Computed values

r2SCAN meta-GGA gives Ni9Mg3GeC2 [P-3m1] an electrons per atom (filled shells, Ni 3d) of 8.9, a band centre from the Fermi level (filled shells, Ni 3d) of -2.05 eV, an electrons per atom (filled shells, Ge 4s) of 1.5, a band centre from the Fermi level (filled shells, Ge 4s) of -9.93 eV, an electrons per atom (filled shells, Ge 4p) of 3.6 and a band centre from the Fermi level (filled shells, Ge 4p) of -4.20 eV.
r2SCAN meta-GGA gives AlGaBaO4 [C2] a volume of 15 Å³/atom.